First-principles data

We ran DFT (LDA) on MoSe$_6$Te$_2$W$_3$ (P$\bar{6}$m2) and found that its calculated width of the largest electronic gap close to E$_F$ is 0.219 eV and its calculated occupied-unoccupied gap is 0.219 eV.